AM05 run on MgCd4S2Se3 (Imm2) (remark: doubtful: it includes the strain energy of another functional's geometry) finished: formation energy = -0.7 eV per atom